hydroxylated rutile SnO2(110) with 4.7 terminal and 4.7 bridging OH per nm², after replacement of 4.7 OH per nm² by Br, removal of one surface atom as SnBr4(g), 1.29 nm^2 surface supercell; rev-vdW-DF2//r²SCAN+rVV10 (remark: not checked against measurements; an upper bound; sensitive to the slab's thickness); minimum removal energy over the sites sampled, any ligands coming from the surface 4.97 eV
4H-SiC(11-20), clean before adsorbing 14.9 F nm⁻², removal of one surface atom as SiF4(g), 1.07 nm^2 surface supercell; rev-vdW-DF2//r²SCAN+rVV10 (remark: not checked against measurements; a rebuilt layer, which a real surface needn't reach; an upper bound); minimum removal energy over the sites sampled, any ligands coming from the surface 1.48 eV
Ge(100)-(2×1), with one H on each dimer atom, after replacing 1.6 H per nm² by F, removal of one surface atom as GeF2(g), 1.28 nm² cell; HSE06//r²SCAN+rVV10 (remark: not checked against measurements; an upper bound); minimum removal energy over the sites sampled, any ligands coming from the surface 3.85 eV
AlN(10-10) passivated by one NH2 on each outermost Al and one H on each outermost N, after replacing 4.3 NH2 per nm² by Br, removal of one surface atom as AlBr3(g), 0.93 nm^2 surface supercell; r²SCAN+rVV10 (remark: not checked against measurements; an upper bound); minimum removal energy over the sites sampled, any ligands coming from the surface 10.30 eV
initially bare diamond(100), with symmetric dimers (2×1), after adsorbing 7.9 HF per nm², removal of one surface atom as CF(g), 1.01 nm^2 surface supercell; rev-vdW-DF2//r²SCAN+rVV10 (remark: not checked against measurements; an upper bound; r2SCAN+rVV10's magnetism here may be an artefact); minimum removal energy over the sites sampled, any ligands coming from the surface 9.14 eV
O-covered Au(111) at a coverage of 1.1 O atoms/nm², starting from the clean surface, removal of one surface atom as AuO(g), 0.87 nm^2 surface supercell; rev-vdW-DF2//r²SCAN+rVV10 (remark: not checked against measurements; an upper bound); minimum removal energy over the sites sampled, any ligands coming from the surface 4.48 eV
fluorinated α-Al2O3(0001), with 15.3 bridging F per nm², after adsorbing 5.8 HF per nm², removal of one surface atom as AlF3(g), 1.37 nm² cell; r²SCAN+rVV10 (remark: not checked against measurements; a rebuilt layer, which a real surface needn't reach; an upper bound); minimum removal energy over the sites sampled, any ligands coming from the surface 4.35 eV
initially clean bixbyite In2O3(111) with 3.4 O atoms per nm² each replaced by 2 F, removal of one surface atom as InF3(g), 1.78 nm^2 surface supercell; RPBE//r²SCAN+rVV10 (remark: not checked against measurements; an upper bound); minimum removal energy over the sites sampled, any ligands coming from the surface 3.10 eV